binary-encounter-Bethe (BEB) theory on G0W0 levels//ωB97X-D3(BJ) run on gaseous WO2(NEt2)2, name: bis(diethylamido)dioxotungsten (remark: not checked against measurements) finished: maximum total electron-impact ionization cross section = 36.0 Å², electron ionization (EI) cross-section peak energy = 77 eV
rev-vdW-DF2 run on bare Ru(0001), band of the C-H stretch of CH2 bonded to three Ru (the higher in wavenumber of 2 such; one mode per cell) at the reacting site after the step Me* → CH2* + H* (earlier: Me is adsorbed alone), 1.0 nm² cell (remark: such values missed their lab check in r2SCAN+rVV10; the product may have lower forms) finished: harm. freq. = 2959 cm⁻¹
r2SCAN on HSE06 geometries run on wurtzite aluminium nitride, Mg_Al-v_Al pair, charge -1, spin 3/2, about Cs symmetry, nucleus: Al with 4 N at 1.83 to 1.90 Å, 3.88 Å from the atom with the most spin, mean of 2 alike (remark: the isotropic part lacks core polarization) finished: ²⁷Al isotropic hyperfine coupling constant = -7.62 MHz, ²⁷Al anisotropic hyperfine constant b (A∥ = a + 2b) = 0.34 MHz
DD-r2SCAN run on HfZrO4 (space group Pc), Mg on Hf's site next to Ta on Hf's site, an ordered alloy, in its lowest form at each charge (remark: not checked against measurements) finished: defect relaxation volume for q = 0 = -2.3 Å^3